Calculated properties

Compound, Symmetry, Functional, Result
Sc2ZnGa, Fm-3m, DFT-r2SCAN, density 5.057 g/cm³; mean distance to the nearest neighbour 2.884 Å; lattice constant a 6.661 Å; mean distance from the Ga site to its 8 nearest neighbours 2.884 Å
Al3Cu3Se4S2, Cm, DFT-r2SCAN, density 4.358 g/cm³; mean distance to the nearest neighbour 2.294 Å; lattice constant a 6.705 Å; lattice constant b 11.63 Å; lattice constant c 6.370 Å; β of the conventional cell 90.08 °
NbW3Si8, P4/mmm, DFT-r2SCAN, density 8.788 g/cm³; mean distance to the nearest neighbour 2.611 Å; lattice constant a 3.221 Å; lattice constant c 15.83 Å; mean distance from the Nb site to its 10 nearest neighbours 2.666 Å
BiSc4Te4, C2/m, DFT-r2SCAN, density 5.824 g/cm³; mean distance to the nearest neighbour 2.918 Å; lattice constant a 13.89 Å; lattice constant b 4.161 Å; lattice constant c 10.24 Å; β of the conventional cell 120.0 °